AgCu$_{2}$AsSe$_{4}$ [Pmn2$_{1}$, orthorhombic]
functional: DFT (PBEsol)
calculated band gap E$_{g}$: 0.0 eV

InTaSe$_{4}$ [P2/c, monoclinic], uniaxial strain ∥ [100]: +2%, transverse dimensions constant
functional: HSE06 hybrid DFT
remark: doubtful
calculated band gap E$_{g}$: 0.3 eV

Ge$_{2}$N$_{2}$O [Cmc2$_{1}$, orthorhombic], uniaxial strain ∥ [010]: +2%, transverse dimensions constant
functional: DFT-LDA
calculated band gap E$_{g}$: 2.9 eV

GaSe$_{2}$ [P1, triclinic]
functional: DFT-LDA
calculated band gap E$_{g}$: 0.5 eV

Rb2SrCaAs2 [P-4m2]
functional: GW (G0W0 from r²SCAN)
calculated band gap E$_{g}$: 2.1 eV

HfZrPtSe$_{6}$ [P3m1, trigonal], (0001) in-plane biaxial strain of -0.5%
functional: r²SCAN+SOC
calculated band gap E$_{g}$: 0.2 eV

Hf$_{2}$AuB$_{2}$ [Cmmm, orthorhombic]
functional: DFT-LDA
calculated band gap E$_{g}$: 0.0 eV

TiCu$_{2}$Ag [P4mm, tetragonal]
functional: HSE06 hybrid DFT
calculated band gap E$_{g}$: 0.0 eV